CoGaNb4Te4 [Ibam] / r2SCAN+rVV10 / crystallographic density D$_x$: 7.12 g/cm^3 / energy above the lowest-energy combination of other phases: 69 meV per atom / cohesive energy E$_c$: 4.96 eV atom⁻¹ / total DOS at the Fermi energy: 0.22 per eV per atom
NiFeHfO$_5$ [Pbca] / r2SCAN+U / crystallographic density D$_x$: 7.04 g/cm^3 / energy above the lowest-energy combination of other phases: 81 meV per atom